DFT results

Crystal; System; Method; Remark; Cu 2p3/2 core-level binding energy (CLBE, Fermi-level reference, aligned to one measured peak) [eV]; Cu 2p3/2 BE shift from the substrate signal [eV]; Initial-state component of the Cu 2p3/2 binding energy shift with respect to the substrate line [eV]; Final-state component of the Cu 2p3/2 CLS (referenced to the substrate line) [eV]
bare Cu(111); "surface Cu atom (bonded to 9 Cu, and to In of the adsorbate; level with the adsorbate-free surface's top heavy atom; one of 3 alike) beside intact adsorbed InCp, coverage 1.14 per nm²"; r2SCAN ΔSCF on r2SCAN+rVV10 geometries; its lab check passed, but had no case like this; 932.86; 0.06; 0.01; 0.05